DFT results

1. Mo (110), bare, tricarbonyl(trimethylenemethane)ruthenium adsorbed on a full inhibitor layer of butanethiol (bound by BuSH → C4H9S* + ½ H2; 5.9 per nm²), less one molecule per cell,, slab cell with a surface area of 1.54 nm²: r2SCAN+rVV10 d(O_mol···H_inh), shortest 2.57 Å, z(Ru, precursor) − z(top heavy atom, undisturbed layer) 3.2 Å, total Bader charge of the adsorbed molecule -0.01 e
2. dried amorphous SiO2, with strained, exposed Si and 1.4 free OH per nm², MoO2Cl2 adsorbed on a full inhibitor layer of butanethiol (bound by BuSH → C4H9S* + H*; 0.7 per nm²), 1.45 nm² cell: r2SCAN+rVV10 (remark: one patch of a glass that a learned potential made; the slab has a lower form) d(O_mol···H_inh), shortest 2.19 Å, z(Mo, precursor) − z(top heavy atom, undisturbed layer) 0.1 Å, total Bader charge of the adsorbed molecule -0.03 e